Calculated properties

Within HSE, Ga2SnTe [I-42d, no. 122] is found to have a magnetic moment of 0.00 μB/atom.